[DFT (PBEsol)] Au [Fm-3m], at 6 GPa: density of states within about 0.2 eV of the Fermi level = 0.278 states/eV per atom, mean Fermi velocity = 13.50 10⁵ m/s, melting point = 1417 K; vs expt.: Au (Fm-3m) at ambient pressure: melting point = 1336 K (99.9% Au)
[DFT (PBE)] MgZnO₂ [Pm], +1% biaxial strain in the (010) plane: longest distance from Zn to its first shell of neighbours = 2.035 Å, strain normal to the (010) plane = -0.950 %
[PET-MAD-S 1.6 (machine-learned potential)] ScInN₂ [R3̄m]: volume = 11.9 Å³ per atom
[DFT (PBE)] Ti3Ta2Ru4Cu [P4mm], +1.6% biaxial strain in the (001) plane: density of states within about 0.2 eV of the Fermi level = 0.488 states/eV per atom
[DFT (PBE)] Zn₂Ga₃AlO₈ [R3̄m], +0.75% biaxial strain in the (0001) plane: electron effective mass = 0.26 electron masses
[DFT-LDA] BaCaW₂S₆ [P4/mmm] (remark: doubtful: it includes the strain energy of another functional's geometry): formation energy = -1.08 eV per atom
[MACE-MPA-0 (machine-learned potential)] BaSrZr₂O₆ [Amm2]: lowest optical phonon at the zone centre (negative if imaginary) = -38.86 cm⁻¹
[DFT (PBE)] TiPtSi₂ [Pmn2₁], -1.5% biaxial strain in the (001) plane: density of states within about 0.2 eV of the Fermi level = 0.439 states/eV per atom, energy relative to the unstrained cell = 5.288 meV/atom, mean in-plane stress, positive in tension = -3.818 GPa
[LAK] Li₄H₃O₃Br [P2₁/m] (remark: doubtful: it includes the strain energy of another functional's geometry): formation energy = -1.76 eV per atom
[HSE06 hybrid DFT] 3C-GaP: calculated band gap = 2.28 eV; vs expt.: band gap = 2.26 eV (approximate)
[SevenNet-l3i5 (machine-learned potential)] GaCu₂Zn [P4/mmm]: lowest optical phonon at the zone centre (negative if imaginary) = 99.07 cm⁻¹
[DFT-LDA] LaSbN₂Br₂ [Pmm2] (remark: doubtful: the average over energy may be far from the value at the Fermi level itself, and can even change the other way): density of states within about 0.2 eV of the Fermi level = 0.247 states/eV per atom